Computed values

According to r2SCAN+rVV10, BaB2Se4 (space group Cccm) has a theoretical density of 4.63 g/cm3, an E_hull (compound itself excluded from the hull) of 17 meV atom⁻¹ and an E_coh per atom of 4.51 eV/atom. At the r2SCAN+rVV10 level, YBiNb2O8 (space group C2) shows a theoretical density of 6.71 g/cm3, an E_hull (compound itself excluded from the hull) of 10 meV atom⁻¹ and an E_coh per atom of 6.53 eV/atom. At the r²SCAN level, ScRhAl5 (space group P4/mmm) shows a theoretical density of 3.98 g/cm3, an E_coh per atom of 4.59 eV/atom and a DOS(EF) of 0.297 per eV per atom. At the r2SCAN+rVV10 level, cesium trifluoride (space group R-3m) shows a theoretical density of 4.26 g/cm3 and an E_coh per atom of 2.50 eV/atom. As measured, Cu2SrGeSe4 (Ama2) has a density of 5.279 g/cm³ (orthorhombic, single crystal, from X-ray cell). At the r2SCAN+rVV10 level, Cu2SrGeSe4 (space group Ama2) shows a theoretical density of 5.34 g/cm3, an E_hull (compound itself excluded from the hull) of 13 meV atom⁻¹ and an E_coh per atom of 3.94 eV/atom. At the LDA level, VCuBe4 intermetallic (space group P3m1) shows a theoretical density of 4.61 g/cm3 and a DOS(EF) of 0.33 per eV per atom. According to r²SCAN, RbBa3As2H (space group Imm2) has a theoretical density of 4.69 g/cm3, an E_hull (compound itself excluded from the hull) of 65 meV atom⁻¹ and an E_coh per atom of 3.12 eV/atom. According to r²SCAN, NaAgBr2 (space group P4/mmm) has a theoretical density of 4.83 g/cm3, an E_hull (compound itself excluded from the hull) of 3 meV atom⁻¹ and an E_coh per atom of 2.78 eV/atom. According to r²SCAN, LuPdPtSn (space group F-43m) has a theoretical density of 13.29 g/cm3, an E_hull (compound itself excluded from the hull) of 38 meV atom⁻¹, an E_coh per atom of 5.29 eV/atom and a DOS(EF) of 0.38 per eV per atom. At the r²SCAN level, AuGa8 intermetallic (space group R-3m) shows a theoretical density of 7.54 g/cm3, an E_hull (compound itself excluded from the hull) of 145 meV atom⁻¹, an E_coh per atom of 2.83 eV/atom and a DOS(EF) of 0.40 per eV per atom. At the r²SCAN level, SrGeN (space group P4/nmm) shows a theoretical density of 5.19 g/cm3, an E_hull (compound itself excluded from the hull) of 56 meV atom⁻¹, an E_coh per atom of 4.17 eV/atom and a DOS(EF) of 0.20 per eV per atom. At the LDA level, ThRu intermetallic (space group Pm-3m) shows a theoretical density of 13.15 g/cm3 and a DOS(EF) of 0.81 per eV per atom. According to r²SCAN, BaPbSn2 (space group P4/mmm) has a theoretical density of 7.64 g/cm3, an E_hull (compound itself excluded from the hull) of 129 meV atom⁻¹, an E_coh per atom of 3.24 eV/atom and a DOS(EF) of 0.21 per eV per atom. According to r²SCAN, La3SiH4 (space group P4/mmm) has a theoretical density of 5.32 g/cm3, an E_hull (compound itself excluded from the hull) of 25 meV atom⁻¹, an E_coh per atom of 3.96 eV/atom and a DOS(EF) of 0.30 per eV per atom. According to r²SCAN, PbNbO3 (lead niobium oxide) (space group Pm-3m) has a theoretical density of 8.65 g/cm3, an E_hull (compound itself excluded from the hull) of 177 meV atom⁻¹, an E_coh per atom of 5.72 eV/atom and a DOS(EF) of 0.42 per eV per atom. At the r²SCAN level, NaFr2AsI6 (space group Fm-3m) shows a theoretical density of 4.95 g/cm3 and an E_hull (compound itself excluded from the hull) of 39 meV atom⁻¹. At the r²SCAN level, Ca3ErGa2 intermetallic (space group Pmc21) shows a theoretical density of 4.28 g/cm3, an E_hull (compound itself excluded from the hull) of 30 meV atom⁻¹ and a DOS(EF) of 0.68 per eV per atom. At the r²SCAN level, LaAuSi (lanthanum gold silicide) (space group I41md) shows a theoretical density of 8.62 g/cm3, an E_hull (compound itself excluded from the hull) of 16 meV atom⁻¹, an E_coh per atom of 4.93 eV/atom and a DOS(EF) of 0.68 per eV per atom. At the r²SCAN level, Zr2RuSi2 (space group C2/m) shows a theoretical density of 6.65 g/cm3, an E_hull (compound itself excluded from the hull) of 14 meV atom⁻¹, an E_coh per atom of 6.37 eV/atom and a DOS(EF) of 0.40 per eV per atom. At the r²SCAN level, CoLaBN (space group P4/nmm) shows a theoretical density of 7.24 g/cm3, an E_hull (compound itself excluded from the hull) of 21 meV atom⁻¹, an E_coh per atom of 5.88 eV/atom and a DOS(EF) of 0.19 per eV per atom. At the r²SCAN level, ThPdIn (space group P-62m) shows a theoretical density of 10.75 g/cm3, an E_hull (compound itself excluded from the hull) of -54 meV atom⁻¹, an E_coh per atom of 4.95 eV/atom and a DOS(EF) of 0.48 per eV per atom. When Si2ON2 (Cmc21) is measured, the density is 2.8 g/cm³ (theoretical (fully dense) density). According to r²SCAN, Si2ON2 (space group Cc) has a theoretical density of 2.96 g/cm3, an E_hull (compound itself excluded from the hull) of 73 meV atom⁻¹ and an E_coh per atom of 6.11 eV/atom. When BN (F-43m) is measured, the density is 3.48 g/cm³ (cubic, zincblende, theoretical density) and the cohesive energy is 309 kcal/mol (cubic, four-coordinate structure). According to r²SCAN, cubic boron nitride has a theoretical density of 3.50 g/cm3, an E_hull (compound itself excluded from the hull) of 59 meV atom⁻¹ and an E_coh per atom of 6.81 eV/atom. At the r²SCAN level, Zr6TcPb2 intermetallic (space group P-62m) shows a theoretical density of 8.69 g/cm3, an E_hull (compound itself excluded from the hull) of 24 meV atom⁻¹, an E_coh per atom of 5.42 eV/atom and a DOS(EF) of 1.05 per eV per atom.